DFT results

1. AlCuFe (P4/nmm): optB88-vdW (remark: doubtful: it includes the strain energy of another functional's geometry) formation energy -0.22 eV/atom
2. PtSnZrS$_{6}$ (Cm): HSE06+D3(BJ) formation energy -0.97 eV/atom
3. Zr2Ta5NbO12 (P1): SevenNet-0 (machine-learned potential) formation energy -2.65 eV/atom
4. TaZr (P4/nmm): hybrid DFT (HSE06) formation energy 0.11 eV/atom
5. Au$_{3}$Ru (Pm$\bar{3}$m): hybrid DFT (HSE06) formation energy 0.56 eV/atom
6. InGa3Al2Sb6 (C222): r2SCAN+rVV10 (remark: doubtful: it includes the strain energy of another functional's geometry) formation energy -0.20 eV/atom
7. Hf2TeSe5 (Pm): HSE06+D3(BJ) formation energy -1.14 eV/atom
8. Al5P2SbAs2 (C2): vdW-DF-C09 formation energy -0.44 eV/atom
9. Sn3TeS3Se2 (P3m1): HSE06+D3(BJ) formation energy -0.44 eV/atom
10. Zn$_{2}$SiO$_{4}$ phase II: DFT (r2SCAN) formation energy -2.25 eV/atom; vs expt.: Zn2SiO4 (R-3): formation enthalpy -1636.7 kJ/mol (298 K)
11. LaNi3Zn2 (P6/mmm): hybrid DFT (HSE06) formation energy -0.32 eV/atom
12. PtCaGeSi$_{2}$ (I4mm): RPA@r2SCAN formation energy -0.54 eV/atom
13. InAu$_{3}$Sb$_{2}$ (I4/mmm): SG4 formation energy -0.07 eV/atom
14. Ti$_{8}$Si$_{5}$C (I$\bar{4}$): MS-PBEl (remark: doubtful: it includes the strain energy of another functional's geometry) formation energy -0.56 eV/atom
15. InLiSb (P$\bar{3}$m1): PET-MAD-S 1.6 (machine-learned potential) formation energy -0.44 eV/atom
16. Al$_{4}$Ga$_{2}$PdLa (P4/mmm): DFT-PBEsol formation energy -0.63 eV/atom